[transition-state theory on ωB97M-V//r2SCAN+rVV10] methylated amorphous SiO2 with 2.8 × 10¹⁴ Si-CH3/cm² and 1.4 × 10¹⁴ OH/cm² (SiOCH model), reaction [C4H11O3Si]* + Ru(tmm)(CO)3 → [C4H11O3Si]Ru(tmm)(CO)2* + CO (Ru(tmm)(CO)3 = tricarbonyl(trimethylenemethane)ruthenium) at a full inhibitor layer of butyltrihydroxysilane (bound by Si(nBu)(OH)3 → SiC4H11O3* + H*; 2.8 per nm²), cell footprint 1.45 nm², gas pressure set to 10 Pa (remark: not checked against measurements; an unconfirmed saddle; one patch of a glass that a learned potential made; the slab may have a lower form; with estimated vibrations): log10 of the site-normalised net rate (s⁻¹) at 150 °C, parallel reactions not considered = -14.6, log10 of the site-normalised net rate (s⁻¹) at 250 °C, parallel reactions not considered = -11.9, log10 of the site-normalised net rate (s⁻¹) at 350 °C, parallel reactions not considered = -10.1